DFT results

| formula | case | theory | remark | indium-115 quadrupolar coupling C_Q [MHz] |
|---|---|---|---|---|
| amorphous InGaZnO4 generated with a cooling rate of 270 K/ps | In atom (bonded to 6 O; to 5 O without the defect; 3.28 Å from the defect) at interstitial H (charge -1; as a hydroxyl; nearest metals Zn at 2.6 Å, Zn at 2.7 Å, Zn at 2.8 Å, In at 2.9 Å and In at 3.3 Å) | HSE06 on r2SCAN geometries | such values missed their lab check, which had only other elements; a learned potential made the glass; metals trap two of the electrons, and in HSE06 such forms are almost never as stable as charge +1; includes a lasting rearrangement of the glass | 175 |